Simulation summary

Formula; Case; Functional; Remark; ⁶⁷Zn quadrupole coupling constant (C_Q) [MHz]
InGaZnO4 in the amorphous phase; "Zn atom (bonded to 5 O; 3.61 Å from the defect) at interstitial H (charge -1; as H on metal; nearest metals Zn at 1.7 Å, In at 1.9 Å, Zn at 2.4 Å, In at 3.1 Å and Ga at 3.5 Å)"; LAK on r2SCAN geometries; "such values missed their lab check; a learned potential made the glass; usually not the lowest form at this charge"; -17.1